First-principles data

Crystal & System & Theory & Remark & Calculated E$_{g}$ (counting any defect levels) [eV] \\
\hline
wurtzite-type Al$_{0.67}$Sc$_{0.33}$N with gallium substituted on 25% of the cation sites & unstressed, disorder represented by a single Al$_{20}$Sc$_{16}$Ga$_{12}$N$_{48}$ quasirandom cell & hybrid DFT (HSE06) & this method missed its lab check & 4.5 \\
tetragonal (P42/nmc) ZrO2 with Si on 3.12% of the cation sites and uncompensated vacancies on 1.56% of the O sites & stress-free, one quasi-random Zr31SiO63 cell & r2SCAN+rVV10 & not checked against measurements & 1.5 \\
antipolar orthorhombic (Pbca) Hf$_{0.5}$Zr$_{0.5}$O$_{2}$ doped with 6.25 cat.% Zn, charge-compensated by oxygen vacancies on 3.12% of the O sites & unstressed, disorder represented by a single Hf$_{15}$Zr$_{15}$Zn$_{2}$O$_{62}$ quasirandom cell & DFT (r2SCAN) & not checked against measurements & 4.2 \\
Dy-doped polar orthorhombic HfO$_{2}$ (Pca2₁) with Dy on 18.8% of cation sites and charge-compensating vacancies on 4.69% of O sites & unstressed, disorder represented by a single Hf$_{26}$Dy$_{6}$O$_{61}$ quasirandom cell & DFT (r2SCAN) & not checked against measurements; the polar phase is strongly distorted; 4f levels left out & 4.4 \\